LDA predicts that Na₂SnI₂Cl₂ (Cmmm) (remark: doubtful) has a mean electron mass of 0.38 m_e. PBEsol gives Fe₂Pt₂Pd₅(010) (C2/m) (5.7 Å film) a calculated band gap of 0.00 eV. r2SCAN gives Fe₄Pt₅Ni₄(101) (I4/m) (3.4 Å film) a net moment of 1.53 μB/atom. LC-ωPBE gives BaSrCl4 (R-3m) a calculated widest gap near the Fermi level of 11.91 eV and a calculated gap between filled and empty levels of 11.91 eV. PET-OMat-S (machine-learned potential) predicts that SnGe₂Se₂Te (Cmc2₁) (remark: without LO-TO splitting) has a top optical phonon of 182 cm-1. r2SCAN predicts that Ga2PAs (P4/mmm) has an elastic constant C33 of 161.3 GPa, an elastic constant C44 of 21.90 GPa, a Poisson's ratio (Hill average) of 0.347, a longitudinal speed of sound in a polycrystal of 4.759 km/s, a transverse speed of sound in a polycrystal of 2.306 km/s and an elastic Debye temperature of 295.2 K. PBEsol+D3(BJ) predicts that a thin (112̄0)-oriented layer of LiSn₃BiTe₅ (about 9 Å thick (on the ordered crystal's own axes)) has an electron affinity of 3.90 eV. r²SCAN+SOC predicts that SrPdP(112̄0) (P6₃/mmc) (10.2 Å film) has a work function of 3.60 eV. N12 predicts that Mg₅VRh₆(010) (Cmmm) (6.5 Å film) has a surface energy of 1.62 J/m2. r²SCAN+D3(BJ) predicts that a Te atom occupying a S lattice site (Te(S)) (site 6 of 7) in TiMo₃S₇Se (Pm) (1 in 28) has a substitution energy of 1.45 eV. r²SCAN+rVV10 gives the (100) surface of Mg4PdAl (I422) (16.8 Å film) a work function of 3.62 eV. vdW-DF-cx predicts that a Pt atom occupying a Pd lattice site (Pt(Pd)) (4-fold site) in Co₃Pd₂CuSe₈ (R3m) (1 in 4) has a density of states within about 0.4 eV of the Fermi level of 0.533 states/eV per atom. LDA predicts that a neutral Co vacancy in HfCoAl5 (P4/mmm) (28-atom cell) has a density of states within about 0.4 eV of the Fermi level of 0.366 states/eV per atom. BEEF-vdW predicts that CoGe(100) (Pnma) (8.0 Å film) has a work function of 4.86 eV. HSE06 gives Hf₂TaNbCr₂N₆ (C2) a net moment of 0.49 μB/atom. PET-OMAD-S (machine-learned potential) gives CsKAl₂Te₄ (C2) (remark: doubtful: the cell and its end members may not have kept one structure) an energy of mixing from CsAlTe2 and KAlTe2 in the C2/c structure of 9.965 meV/atom. HSE06 predicts that a neutral C interstitial (Cᵢ) in Zr₅N₅O₂ (C2/m) (36-atom cell) has a density of states within about 0.4 eV of the Fermi level of 0.070 states/eV per atom. WC predicts that MgLaInSiO6 (I-4) has a hole mass (harmonic mean over directions) of 3.220 m_e. r2SCAN predicts that a neutral Sc antisite on the Ti site (Sc(Ti)) in Sr₄ScTi₃O₁₂ (Im3̄m) (40-atom cell) has a density of states within about 0.4 eV of the Fermi level of 0.441 states/eV per atom. LDA predicts that a neutral Xe interstitial (Xeᵢ) in PtSnS (Pca2₁) (24-atom cell) has a calculated gap between filled and empty levels of 0.000 eV. r2SCAN gives a Sb atom occupying a Sn lattice site (Sb(Sn)) in Mg₃Au₄Sn (Im3̄m) (1 in 4) a density of states within about 0.4 eV of the Fermi level of 0.269 states/eV per atom. PET-OMat-S (machine-learned potential) gives Hg₂MgCd₅Te₈ (Pm) a bulk modulus of 34 GPa. HSE06 predicts that Cs₂PdTeSe (Pmc2₁) has a mean distance from Se to its 2 nearest neighbours of 2.529 Å. PBEsol gives V3GeO8 (Immm) a net moment of 0.25 μB/atom.